Computed values

PdRh3Mo2O12 in Cmm2 by r2SCAN+U → shear modulus of elasticity 99 GPa, Young's modulus 263 GPa
MgZnAl2Sb2Te2 in Pm by r2SCAN → theoretical smallest valence-to-conduction band separation at the same k-point 1.82 eV
CdI2-type tin(IV) selenide by r2SCAN+rVV10 → K0 33 GPa
Sr3CaO4 in Pm-3m by r2SCAN → static relative permittivity 39.4
BaLaScZrO6 in P21/m by LDA (remark: without LO-TO splitting) → highest phonon wavenumber at q = 0 (without LO–TO splitting) 755 1/cm
BaSrHgSn in F-43m by strained cells' levels (r2SCAN, without spin-orbit coupling) → hole deformation potential Ξh 0.2 eV
Cs4GaAlBi4 in P21/m, element: Bi by r2SCAN → average screening contribution to the Bi 4f7/2 shift 0.24 eV
Ti2NbO in P21, spin-orbit: if heavy by r2SCAN with the coupling to phonons → r2SCAN electronic specific heat coefficient γ, including any spin-orbit correction 6.41 mJ/(mol K²)